Computed values

compound; method; density of states within about 0.2 eV of the Fermi level [states/eV per atom]; spin polarisation near the Fermi level [%]; largest spin moment on one atom [μB]
K2NiF4-type Sr2CrO4; DFT-PBEsol; 0.371; 89.82; 1.475